| compound | system | method | remark | quadrupole coupling C_Q of ⁷¹Ga [MHz] |
|---|---|---|---|---|
| a-InGaZnO₄ | Ga atom (bonded to 4 O; 3.88 Å from the defect) at interstitial H (charge -1; as a hydroxyl; nearest metals Ga at 2.4 Å, Ga at 2.6 Å, Zn at 2.9 Å, In at 2.9 Å and Zn at 3.0 Å) | HSE06 on r2SCAN geometries | such values missed their lab check; a learned potential made the glass; it may ionize in a larger cell; metals trap two of the electrons, and in HSE06 such forms are almost never as stable as charge +1; includes a lasting rearrangement of the glass | -16.9 |